| Formula | System | Functional | Remark | two-surface average ionization energy (IE) [eV] | E_vac − E_CBM averaged over both faces [eV] | Theoretical bandgap energy (counting any surface states) [eV] |
|---|---|---|---|---|---|---|
| vacuum-separated Hf0.5Zr0.5O2 (010) slab containing 6 cation layers and constructed from the monoclinic structure (space group P21/c) | Hf and Zr in alternate planes, 2×1 cell, bare | one-shot HSE06 on r2SCAN+rVV10 orbitals and geometries | not checked against measurements; the k-mesh can miss a band edge | 9.00 | 3.67 | 5.3 |
| a free-standing (001) film of 6 cation layers cut from monoclinic (P21/c) HfO2 | with 1 HCl taken up on each face per 26 Å² cell | one-shot HSE06 on r2SCAN+rVV10 orbitals and geometries | not checked against measurements; sensitive to the arrangement of H; the k-mesh can miss a band edge | 8.25 | 2.77 | 5.5 |